First-principles data

V2MoB6 (space group R-3m, #166); PET-OMAD-S (machine-learned potential) (remark: doubtful: the cell and its end members may not have kept one structure); energy of mixing from VB2 and MoB2 in the P6/mmm structure 9.817 meV/atom